{"formula": "Nb2WMoSe8", "sg": "Pmm2", "case": "neutral Nb vacancy (site 1 of 2), 24-atom cell, from the pure elements", "xc": "r2SCAN+rVV10", "remark": "doubtful: it includes the strain energy of another functional's geometry", "energy of formation [eV]": 5.2}
{"formula": "nickel thiogallate", "case": "two-dimensional crystal", "xc": "DFT (PBE)", "highest spin moment of any atom [μ_B]": 1.293}
{"formula": "CdHg2Zn2Te5", "sg": "Imm2, No. 44", "case": "Hg_i⁰, 30 atoms per supercell, pure elements as reference", "xc": "DFT (LDA)", "remark": "doubtful: it includes the strain energy of another functional's geometry", "energy of formation [eV]": 1.4}
{"formula": "HfZr2N3", "sg": "P-3m1", "case": "(10-10) surface, 5.5 Å film", "xc": "DFT (PBEsol)", "average nearest-neighbor distance ⟨dNN⟩ [Å]": 2.072, "height difference between the highest and lowest nuclei in the film [Å]": 4.226, "minimum interatomic distance [Å]": 2.025}
{"formula": "Nb6AlSn", "sg": "Pm-3", "xc": "r2SCAN+rVV10", "remark": "doubtful: the cell and its end members may not have kept one structure", "ΔH_mix relative to Nb3Al (Pm-3n) and Nb3Sn (Pm-3n) [meV per atom]": 6.289}
{"formula": "Ge3Si3N8", "sg": "R3, No. 146", "case": "Ge_Si⁰, 28 atoms per supercell, pure elements as reference", "xc": "SevenNet-0 (machine-learned potential)", "energy of formation [eV]": 2.2}
{"formula": "rhombohedral zinc thioindate", "case": "two-dimensional crystal, layer count 1", "xc": "DFT (LDA)", "formation energy [eV per atom]": -0.6}
{"formula": "InGaSb2", "sg": "P3m1, No. 156", "xc": "DFT (PBEsol)", "remark": "doubtful", "Hill shear modulus [GPa]": 23.98, "E_Hill [GPa]": 61.28, "elastic stiffness coefficient c11 [GPa]": 79.68, "elastic stiffness coefficient c12 [GPa]": 31.02, "elastic stiffness coefficient c13 [GPa]": 23.56, "elastic stiffness coefficient c33 [GPa]": 98.24}